DFT results

At the PET-OMat-S+D3(BJ) (machine-learned potential) level, P_Se (site 1 of 4) in HgZn4SSe4 (space group R3m) (on 1 of 12 sublattice sites) shows a substitution energy E_sub of 1.58 eV.
According to DFT-r2SCAN, C_N (next to 1 B) in La2YNi2B2N3 (space group I4/mmm) (on 1 of 15 sublattice sites) has a substitution energy E_sub of 2.41 eV.
According to MACE-MPA-0 (machine-learned potential), Ni_Ru in Ta-Mo-Ru-Pt compound TaMoRu3Pt3 (space group P-6m2) (on 1 of 9 sublattice sites) has a substitution energy E_sub of -0.13 eV.
At the r2SCAN+rVV10 level, Fe_Hf (15-fold site) in hafnium silicide (Hf5Si3) (space group P63/mcm) (on 1 of 20 sublattice sites) (remark: doubtful: it includes the strain energy of another functional's geometry) shows a substitution energy E_sub of 2.38 eV.
According to DFT-HSE06, Ru_Ta in potassium hafnium tantalum oxide (K3HfTa2O9) (space group P-3m1) (on 1 of 6 sublattice sites) has a substitution energy E_sub of 5.79 eV.
At the r2SCAN+D3(BJ)-ATM level, Y substituting for Sr (site 1 of 2) in α-SrSiO3 (space group C2/c) (1 in 6) (remark: doubtful: it includes the strain energy of another functional's geometry) shows a substitution energy E_sub of 1.91 eV.
At the PET-MAD-S 1.6 (machine-learned potential) level, Br_Te (site 5 of 5) in Zn7Se2Te5 (space group Cm) (on 1 of 15 sublattice sites) shows a substitution energy E_sub of 0.07 eV.
According to PET-OMAD-S (machine-learned potential), Hf_Ta in A15 Ta3Sn (on 1 of 24 sublattice sites) has a substitution energy E_sub of -0.11 eV.
According to DFT (LDA), C_N (next to 3 W and 3 Y) in yttrium tungsten nitride (YWN2) (space group Pnma) (on 1 of 16 sublattice sites) (remark: doubtful: it includes the strain energy of another functional's geometry) has a substitution energy E_sub of 2.44 eV.
According to SevenNet-l3i5 (machine-learned potential), Se substituting for S (2-fold site) in NaBS2 (space group R-3c) (1 in 24) has a substitution energy E_sub of 0.72 eV.
At the DFT-HSE06 level, Si substituting for Ge in Sc2CoAl4Ge2 (space group I4/mmm) (1 in 8) shows a substitution energy E_sub of 0.15 eV.
According to DFT-r2SCAN, Sr_Mo in beta-MoGe2 (on 1 of 9 sublattice sites) has a substitution energy E_sub of 3.21 eV.
At the DFT-r2SCAN level, Mg substituting for Al (site 4 of 4) in Ga4Al4AsSb7 (space group Cm) (1 in 12) shows a substitution energy E_sub of 0.26 eV.
At the PET-OMat-S (machine-learned potential) level, vanadium at the tungsten position (next to 8 W) in Nb-W-Mo compound NbW3Mo2 (space group P4/mmm) (on 1 of 12 sublattice sites) shows a substitution energy E_sub of -0.28 eV.
According to DFT-PBEsol, Mo_Si in iron silicide (Fe5Si3) (space group P63/mcm) (on 1 of 12 sublattice sites) has a substitution energy E_sub of 2.78 eV.
According to PET-OMat-S+D3(BJ) (machine-learned potential), Cu_Te in hexagonal GaTe (space group P63/mmc) (on 1 of 16 sublattice sites) has a substitution energy E_sub of 2.76 eV.